bare Cu(111) slab, reaction HfCp2Me2 → Hf(C5H5)2Me* + Me* (HfCp2Me2 = bis(cyclopentadienyl)dimethylhafnium) at a full inhibitor layer of butanethiol (bound by BuSH → C4H9S* + ½ H2; 6.1 per nm²), less one molecule per cell,, 1.48 nm² cell, gas at 10 Pa / transition-state theory on r2SCAN+rVV10 (remark: not checked against measurements; from a constrained structure, not a true saddle; the final products' energy is unknown; with estimated vibrations) / log10 of the net rate per site in s⁻¹, ignoring competing reactions (150 °C) -40.5 / log10 of the net rate per site in s⁻¹, ignoring competing reactions (250 °C) -33.1 / log10 of the net rate per site in s⁻¹, ignoring competing reactions (350 °C) -28.1
amorphous SiO2 with 4.1 OH per nm², reaction O-H* + Al(iBu)3 → O-Al(iBu)2* + isobutane (Al(iBu)3 = triisobutylaluminium) at a full inhibitor layer of (dimethylamino)trimethylsilane (bound by SiMe3(NMe2) + H* → SiC3H9* + C2H7N; 2.8 per nm²), 1.45 nm² cell, gas at 10 Pa / transition-state theory on ωB97M-V//r2SCAN+rVV10 (remark: not checked against measurements; one patch of a glass that a learned potential made; the slab has a lower form; with estimated vibrations) / log10 of the net rate per site in s⁻¹, ignoring competing reactions (150 °C) -13.7 / log10 of the net rate per site in s⁻¹, ignoring competing reactions (250 °C) -11.8 / log10 of the net rate per site in s⁻¹, ignoring competing reactions (350 °C) -10.5
(2×2) oxygen-covered Ru(0001) surface (¼ ML in threefold hcp sites), reaction O-[C3H9Si]* + Hf(NMe2)4 → O-Hf(NMe2)3* + [C3H9Si]NMe2 (Hf(NMe2)4 = tetrakis(dimethylamido)hafnium) at a full inhibitor layer of (dimethylamino)trimethylsilane (bound by SiMe3(NMe2) → SiC3H9* + C2H6N*; 1.1 per nm²), 1.76 nm² cell, gas at 10 Pa / transition-state theory on optB88-vdW//r2SCAN+rVV10 (remark: not checked against measurements; a higher saddle may lie on the way; an unconfirmed saddle; the separated products may be too high; with estimated vibrations) / log10 of the net rate per site in s⁻¹, ignoring competing reactions (150 °C) -3.7 / log10 of the net rate per site in s⁻¹, ignoring competing reactions (250 °C) -4.1 / log10 of the net rate per site in s⁻¹, ignoring competing reactions (350 °C) -4.3
hydroxylated monoclinic HfO2(-111), with 2.3 terminal OH and 2.3 bridging OH per nm², reaction O-H* + HfCp(NMe2)3 → O-Hf(C5H5)(NMe2)2* + HNMe2 (HfCp(NMe2)3 = (cyclopentadienyl)tris(dimethylamido)hafnium), 1.31 nm² cell, gas at 10 Pa / transition-state theory on optB88-vdW//r2SCAN+rVV10 (remark: r2SCAN+rVV10 missed its lab check on sticking probabilities; a lower path may exist) / log10 of the net rate per site in s⁻¹, ignoring competing reactions (150 °C) 4.1 / log10 of the net rate per site in s⁻¹, ignoring competing reactions (250 °C) 4.1 / log10 of the net rate per site in s⁻¹, ignoring competing reactions (350 °C) 4.0 / log10 of the net rate per site in s⁻¹, ignoring competing reactions (450 °C) 3.8
clean TiN(100) surface, reaction C4H3S* + H2 → thiophene + H* at a full inhibitor layer of thiophene (bound by thiophene → C4H3S* + ½ H2; 3.9 per nm²), 1.78 nm² cell, gas at 10 Pa / transition-state theory on optB88-vdW//r2SCAN+rVV10 (remark: r2SCAN+rVV10 missed its lab check on layers' densities and losses; other bonds change too) / log10 of the net rate per site in s⁻¹, ignoring competing reactions (150 °C) -4.1 / log10 of the net rate per site in s⁻¹, ignoring competing reactions (250 °C) -2.8 / log10 of the net rate per site in s⁻¹, ignoring competing reactions (350 °C) -2.0 / log10 of the net rate per site in s⁻¹, ignoring competing reactions (450 °C) -1.4
bare TaN(100) (cubic, distorted), reaction [C2H3O2]* + Ta(NMe2)5 → NMe2* + [C2H3O2]Ta(NMe2)4* (Ta(NMe2)5 = pentakis(dimethylamido)tantalum) at a full inhibitor layer of acetic acid (bound by AcOH → C2H3O2* + ½ H2; 5.2 per nm²), 1.54 nm² cell, gas at 10 Pa / transition-state theory on optB88-vdW//r2SCAN+rVV10 (remark: not checked against measurements; a structure isn't fully relaxed; from a constrained structure, not a true saddle; its electronic state is in doubt; the final products' energy is unknown; the ideal slab's distortion is peculiar to this cell; with estimated vibrations) / log10 of the net rate per site in s⁻¹, ignoring competing reactions (150 °C) -44.4 / log10 of the net rate per site in s⁻¹, ignoring competing reactions (250 °C) -37.0 / log10 of the net rate per site in s⁻¹, ignoring competing reactions (350 °C) -31.9
bare W(110) slab, reaction [C3H4F3S]* + MoCl5 → Cl* + [C3H4F3S]MoCl4* at a full inhibitor layer of CF3C2H4SH (bound by CF3C2H4SH → C3H4SF3* + ½ H2; 6.1 per nm²), less one molecule per cell,, 1.48 nm² cell, gas at 10 Pa / transition-state theory on optB88-vdW//r2SCAN+rVV10 (remark: not checked against measurements; from a constrained structure, not a true saddle; the reference layer relaxed to a lower form; the top may be a constrained point on the way into the layer; with estimated vibrations) / log10 of the net rate per site in s⁻¹, ignoring competing reactions (250 °C) -7.9 / log10 of the net rate per site in s⁻¹, ignoring competing reactions (400 °C) -6.5 / log10 of the net rate per site in s⁻¹, ignoring competing reactions (550 °C) -5.5
product state of O-H* + Ru(C6H6)(chd) → O-Ru(C6H6)(chd·H)* on a-Al2O3 at 7.2 OH nm⁻², reaction Ru(C6H6)(chd·H)* + H2 → Ru(chd·H)(H2)* + C6H6 (with the co-reactant's H-H bond parted), 1.11 nm² cell, gas at 10 Pa / transition-state theory on optB88-vdW//r2SCAN+rVV10 (remark: not checked against measurements; a higher saddle may lie on the way; a lower path may exist; one patch of a glass that a learned potential made; the slab has a lower form; with estimated vibrations) / log10 of the net rate per site in s⁻¹, ignoring competing reactions (150 °C) -6.5 / log10 of the net rate per site in s⁻¹, ignoring competing reactions (250 °C) -4.5 / log10 of the net rate per site in s⁻¹, ignoring competing reactions (350 °C) -3.1 / log10 of the net rate per site in s⁻¹, ignoring competing reactions (450 °C) -2.1
bare Mo(110) slab, reaction [C6H17N2Si]* + Mo(PhEt)2 → [C6H17N2Si]Mo(PhEt)* + PhEt (Mo(PhEt)2 = bis(ethylbenzene)molybdenum) at a full inhibitor layer of bis(dimethylamino)dimethylsilane (bound by SiMe2(NMe2)2 → SiC6H17N2* + ½ H2; 2.0 per nm²), 1.54 nm² cell, gas at 10 Pa / transition-state theory on optB88-vdW//r2SCAN+rVV10 (remark: not checked against measurements; a structure isn't fully relaxed; an unconfirmed saddle; with estimated vibrations) / log10 of the net rate per site in s⁻¹, ignoring competing reactions (150 °C) -23.0 / log10 of the net rate per site in s⁻¹, ignoring competing reactions (250 °C) -17.8 / log10 of the net rate per site in s⁻¹, ignoring competing reactions (350 °C) -14.3
amorphous Si3N4 with 4.3 NH2 and 4.3 NH per nm², reaction N-H* + HfCp(NMe2)3 → N-Hf(NMe2)3* + CpH (HfCp(NMe2)3 = (cyclopentadienyl)tris(dimethylamido)hafnium), 1.16 nm² cell, gas at 10 Pa / transition-state theory on ωB97M-V//r2SCAN+rVV10 (remark: r2SCAN+rVV10 missed its lab check on sticking probabilities; a lower, reacted state exists; crowded by its periodic images; its edge-sharing tetrahedra may be unusually reactive; one patch of a glass that a learned potential made; the slab has a lower form; with estimated vibrations) / log10 of the net rate per site in s⁻¹, ignoring competing reactions (150 °C) -9.0 / log10 of the net rate per site in s⁻¹, ignoring competing reactions (250 °C) -8.1 / log10 of the net rate per site in s⁻¹, ignoring competing reactions (350 °C) -7.5 / log10 of the net rate per site in s⁻¹, ignoring competing reactions (450 °C) -7.0